Simulation summary

Task: estimate the r2SCAN+D3(BJ) result for BeGaAlSe₄ (beryllium gallium aluminum selenide) [I4̄] (-0.8% biaxial strain in the (001) plane).
Answer: volume 21.9 Å³/atom

Task: estimate the DFT (r2SCAN) result for LaRu₂Ge₂ (lanthanum ruthenium germanide) [I4/mmm].
Answer: phonon-limited resistivity at 300 K 19.4 μΩ cm

Task: estimate the PET-MAD-S 1.6 (machine-learned potential) result for CrB-type ZrSi.
Answer: lowest optical phonon at the zone centre (negative if imaginary) 152.6 cm⁻¹

Task: estimate the DFT-PBEsol result for K2PtS2 [Immm] (+1% biaxial strain in the (010) plane).
Answer: static dielectric constant 9.8

Q: What does DFT-PBEsol give for the Rh-Pt-Al compound RhPtAl₂ [Cmmm] (remark: without LO-TO splitting)?
A: The highest zone-center phonon frequency is 340 cm-1.

Task: estimate the DFT (LDA) result for ScNaS₂ (scandium sodium sulfide) [R3̄m].
Answer: volume 19.0 Å³/atom

Q: What does revTPSS give for Ru₅Ge (ruthenium germanide) [P3̄m1]?
A: The density of states within about 0.2 eV of the Fermi level is 1.169 states/eV per atom.

Q: What does r2SCAN+rVV10+SOC give for PbSnSSe [P2/m] (-1.6% biaxial strain in the (010) plane)?
A: The energy relative to the unstrained cell is 4.697 meV/atom and the mean in-plane stress, positive in tension is -1.827 GPa.